MgZr3O in Cmcm was studied in r²SCAN, Reuss's bound at 300 K, where its Reuss bulk modulus K_R at room temperature (r2SCAN) equals 101.8 GPa.
Within r²SCAN, Reuss's bound at 300 K, AlHf3N2 in P63/mmc is found to have a Reuss bulk modulus K_R at room temperature (r2SCAN) of 185.5 GPa.
Within r²SCAN+rVV10, Reuss's bound at 300 K, ferroelectric LiNbO3 in R3c is found to have a Reuss bulk modulus K_R at room temperature (r2SCAN) of 113.2 GPa. In experiments on LiNbO3 (R3c), the bulk modulus is 112 GPa.
rock-salt HfC in Fm-3m was studied in r²SCAN, Reuss's bound at 300 K, where its Reuss bulk modulus K_R at room temperature (r2SCAN) equals 238.6 GPa. Measurements on HfC (Fm-3m) find a bulk modulus of 242 GPa (B1 NaCl, 298 K).